Simulation summary

formula, space group, system, theory, volume [Å³ per atom]
YNi₂Al₃, "P6/mmm, no. 191", no spin, GGA-PBE, 16.0
Ca3Y2Te6, R-3m, -, r²SCAN, 34.1
ZrMoGe, "Pnma, no. 62", -, r²SCAN, 17.5
TaNb2Os4Ir, Pmmm, -, r²SCAN, 15.5